Simulation summary

Compound; Symmetry; Case; Functional; Remark; Result
CaO; Fm-3m; under (110)[1-10] shear, all other stress components relaxed; r2SCAN meta-GGA; past the first instability in r2SCAN; "shortest interatomic distance d(Ca–O) at the highest stress for pairs that were neighbours before straining 2.24 angstrom; largest separation of initially neighbouring calcium and oxygen atoms at the highest stress reached 2.82 angstrom"
surface reaction MoCl5* + Si* ⟶ MoCl4* + SiCl* over Si-terminated Mo3Si(110) with 8.9 nm⁻² of preadsorbed Si; -; lateral cell area: 1.35 nm²; RPBE//rev-vdW-DF2; -; change in apparent activation energy relative to the clean surface, both measured from the gas phase 0.93 eV
tetragonal (P42/nmc) ZrO2 with Mg on 3.12% of the cation sites and Mo on 3.12% of the cation sites; -; stress-free, one quasi-random Zr30MgMoO64 cell; DFT-LDA; the same calculation in r2SCAN+rVV10 missed its lab check; relative energy with respect to the ferroelectric Pca2_1 phase -1.7 meV per formula unit
F⁻ attack on Ge(OH)3-OH with Ge–O bond breaking in aqueous medium; -; 3 additional explicit water molecules, 1 M etchant, associative pathway, not the lowest path found; ωB97M-V/C-PCM//B3LYP-D4; this method missed its lab check; free energy of activation ΔG_act (25 °C, max. rise from reactants or any prior minimum) 67.9 kJ mol⁻¹